According to r2SCAN, a Zn atom (bonded to 4 O at 1.94 to 2.08 Å) in amorphous InGaZnO4 (defect-free, quenched sample 3) (remark: such values missed their lab check; a learned potential made the glass) has a ⁶⁷Zn NQCC (C_Q) of 14.7 MHz and an EFG asymmetry parameter η of 0.64.
At the r2SCAN level, a Zn atom (bonded to 4 O; 2.79 Å from the defect) at an O vacancy (charge 0; the missing O was bonded to 4 Zn; nearest metals Zn at 1.7 Å, Zn at 1.8 Å, Zn at 2.0 Å, Zn at 2.1 Å and Zn at 2.8 Å) in amorphous In-Ga-Zn oxide (In:Ga:Zn = 1:1:4) (remark: such values missed their lab check; a learned potential made the glass) shows a ⁶⁷Zn NQCC (C_Q) of 16.3 MHz and an EFG asymmetry parameter η of 0.52.